First-principles data

Compound, Space group, Case, Theory, Remark, Result
EuAg4In8, C2/m, "neutral In vacancy (site 3 of 4), 26-atom cell, from the pure elements", DFT-PBEsol, -, defect formation energy 0.16 eV
GaAlNAs, P2221, -, DFT (LDA), -, density of states within about 0.4 eV of the Fermi level 0.167 states/eV per atom
ScZrGa4, F-43m, "Ti substituting for Zr, 1 in 4", r2SCAN+D3(BJ), -, substitution energy 0.73 eV
Sc6ZrS8, Fm-3m, -, r2SCAN+SOC, -, density of states within about 0.4 eV of the Fermi level 0.487 states/eV per atom
CrHfP, "Pnma, no. 62", -, DFT (LDA), -, net moment 0.25 μB per atom
Cu₅Sc, "F-43m, no. 216", "neutral copper vacancy (V(Cu)) (16-fold site), 48-atom supercell, Cu-rich conditions", r2SCAN+D3(BJ)-ATM, doubtful: a label or description may not fit the structure that was computed, defect formation energy 1.41 eV
S₆TeZn₇, "R3m, no. 160", "neutral sulfur vacancy (V(S)) (site 6 of 6), pure-element reservoirs, 42-atom supercell", DFT-PBEsol, -, defect formation energy 3.50 eV
InMg₂NaSe₄ (100) surface, "I-42m, no. 121", 15.6 Å slab, hybrid DFT (HSE06), -, electron affinity 4.07 eV